Calculated properties

1. cubic Ag4LiZn3 (Im-3m, #229): DFT-LDA (remark: doubtful: it includes the strain energy of another functional's geometry) E_mix (ref. AgZn and AgLi, both Pm-3m) -38.09 meV atom⁻¹